{"compound": "atomic H adsorbed on Si-terminated hexagonal MoSi2(10-11)", "method": "rev-vdW-DF2", "remark": "this method missed its lab check", "formation energy (against H2(g)) [eV]": -0.44}
{"compound": "a-SiO2 (4.1 OH/nm²)", "system": "reaction O-H* + HfCp(NMe2)3 → O-Hf(C5H5)(NMe2)2* + HNMe2 (HfCp(NMe2)3 = (cyclopentadienyl)tris(dimethylamido)hafnium) at a full inhibitor layer of acetic acid (bound by AcOH + OH* → C2H3O2* + H2O; 3.4 per nm²), 1.45 nm² cell, gas at 10 Pa", "method": "transition-state theory on optB88-vdW//r2SCAN+rVV10", "remark": "not checked against measurements; an unconfirmed saddle; one patch of a glass that a learned potential made; the slab has a lower form; with estimated vibrations", "log10 of the net rate per site in s⁻¹, ignoring competing reactions (150 °C)": -2.3, "log10 of the net rate per site in s⁻¹, ignoring competing reactions (250 °C)": -2.9, "log10 of the net rate per site in s⁻¹, ignoring competing reactions (350 °C)": -3.2}